Computed values

PBEsol ΔSCF on r2SCAN+rVV10 geometries predicts that a surface Hf atom (bonded to 6 O, and to O of the adsorbate; 1.1 Å below the adsorbate-free surface's top heavy atom) beside intact adsorbed HCOOH on (001)-oriented monoclinic HfO2 after surface hydroxylation (7.6 × 10¹⁴ OH/cm² in bridging sites) (coverage 0.95 per nm²) (remark: its lab check passed, but had no case like this; its calibration, in a metal, may not carry over; at best metastable, as a reacted form is lower; less sure for a transition metal in a compound) has a Hf 4f7/2 BE (vs. E_vac of the adsorbate-free surface, one-point calibration to experiment) of 21.11 eV. ωB97M-V//ωB97X-D3(BJ) gives gaseous TaF3(NiPr2) (name: (diisopropylamido)trifluorotantalum) (remark: not checked against measurements) an adiabatic IP (cation undergoes rearrangement) of 6.12 eV. rev-vdW-DF2 gives an ordered monolayer of the sulfonic acid C4H10O3S (R-SO3H → RSO3* + H*, R = butyl, H* on a surface anion) on bare wurtzite ZnO(10-10) (remark: not checked against measurements; a small difference, which magnifies errors) a differential reaction energy per molecule from 2.39 to 2.98 molecules/nm² (negative = favorable) of -3.3 eV and a differential reaction energy per molecule from 2.98 to 3.98 molecules/nm² (negative = favorable) of -1.8 eV. PBEsol (partly with r2SCAN force constants) + T-matrix and Boltzmann transport predicts that substitutional Er on the Ga site in cubic gallium antimonide (neutral, Er relaxed off the site, like an interstitial beside a vacancy) (remark: the same calculation in r2SCAN missed its lab check; from a small supercell, whose images affect the defect strongly; the host's gap nearly or wholly closes in this functional) has a κ_ph (T = 300 K, n_def = 1 × 10¹⁷ cm⁻³) of 29.6 W/(m K), a κ_ph (T = 300 K, n_def = 1 × 10¹⁸ cm⁻³) of 27.2 W/(m K), a lattice heat conductivity for 1 × 10¹⁹ defects per cubic centimeter at 300 K of 19.4 W/(m K), a κ_L at 300 K with 1 × 10²⁰ defects/cm³ of 9.48 W/(m K) and a κ_ph (T = 300 K, n_def = 1 × 10²¹ cm⁻³) of 3.68 W/(m K). HSE predicts that a complex of substitutional N on the O site and substitutional Hf on the Si site in α-quartz silica (in its lowest form at each charge) (remark: the supercell may bias an open shell's anisotropy; depends on the cell's size; its two charges lie on unlike sites or axes; not checked against measurements) has a defect level E(+2/+1) − E_v, hydrostatic strain with ΔV/V₀ = -1.5% of 1.411 eV, a defect level E(+2/+1) − E_v, hydrostatic strain with ΔV/V₀ = +1.5% of 1.302 eV, a thermodynamic transition level ε(+2/+1) relative to the valence band maximum under -2% biaxial strain in the (001) plane of 1.376 eV, a thermodynamic transition level ε(+2/+1) relative to the valence band maximum under +2% biaxial strain in the (001) plane of 1.307 eV, a Fermi level above E_V at which the stable charge state changes between +2 and +1, for the lowest-energy defect orientation at -1% strain under uniaxial stress along [100] of 1.364 eV and a Fermi level above E_V at which the stable charge state changes between +2 and +1, for the lowest-energy defect orientation at +1% strain under uniaxial stress along [100] of 1.339 eV. r²SCAN predicts that the Mo (bcc) grain boundary (Σ3, twist, (110) plane) with Rh solute (one solute atom per 0.84 nm²) (remark: not checked against measurements) has a free-surface segregation energy, ΔE_seg^FS, relative to substitutional solute in bulk Mo, for the lowest-energy site on either fracture surface (negative = segregation favored) of -0.94 eV. HSE06 on r2SCAN geometries gives a Ga atom (neighbours O at 1.79, 1.83, 1.84 and 1.86 Å; nearest metal Ga at 2.71 Å; 2.2 Å from the defect) at an O vacancy (charge +2; the missing O was bonded to 1 In and 2 Ga; nearest metals Ga at 2.2 Å, Ga at 2.4 Å, Ga at 2.8 Å, Ga at 2.8 Å and In at 2.9 Å) in amorphous In-Ga oxide (In:Ga = 1:5) (remark: such values missed their lab check; a learned potential made the glass) a C_Q(⁷¹Ga) of -12.8 MHz and a η_Q of 0.84. r2SCAN+rVV10 on r2SCAN geometries gives an Mo atom inserted into amorphous ZrSiO4 (charge +1, Fermi level at mid-gap, mean over cells' lowest sites) (remark: not checked against measurements; a learned potential made the glass) an E_sol vs. bulk Mo of 2.17 eV and an incorporation energy relative to an isolated Mo atom of -3.82 eV. B3LYP-D4/C-PCM gives the second intermediate in Ti–O bond cleavage of Ti(OH)3-OTi(OH)3 (TiO2 cluster model) by HF in water (no further explicit waters, etchant at 1 mol/L, a path on which the metal first binds the new group; at this point: with the bond whole and a new group other than water on the metal) a titanium–oxygen separation along the bond to the leaving group of 2.245 Å, a Ti–F bond distance (new bond) of 1.836 Å and a bond angle between the newly attached and departing groups of 79 degrees. r2SCAN+rVV10 gives the etch step *OH + *OH → *O + H2O(g) (H2O forming from OH and a neighbouring OH; once the site has reacted with 2 HF) on bare rutile SnO2(110) (1.29 nm² cell) (remark: sensitive to the slab's thickness; the initial surface may have a lower form) a zero-point energy change from initial to transition state of -0.14 eV and a ZPVE correction to the reaction energy with the products desorbed and separated of -0.14 eV. r2SCAN+rVV10 predicts that Sn(NMe2)4 adsorbed on Ge(100)-(2×1), with one H on each dimer atom (coverage 0.78 per nm², reacted: SnC8H25N4 (with H from the surface, on Ge)) (remark: not checked against measurements; other products may be lower) has an energy change on reactive adsorption of the gas-phase molecule (negative if exothermic) of -1.56 eV. DD-PBE0 on HSE06 geometries gives Ca on Al's site next to interstitial H in wurtzite AlN (P63mc) (charge -1, spin 1/2, about Cs symmetry, nucleus: N with 4 Al at 1.90 to 1.94 Å, 2.29 Å from the atom with the most spin) (remark: this charge is never the stable one) an isotropic ¹⁴N hfcc of 10.3 MHz, a ¹⁴N dipolar HFCC A_dip (A∥ = A_iso + 2A_dip) of 3.28 MHz, a ¹⁴N quadrupole coupling constant e²qQ/h of 0.14 MHz and a spin density integrated over the atom's Voronoi cell of 0.059 electrons.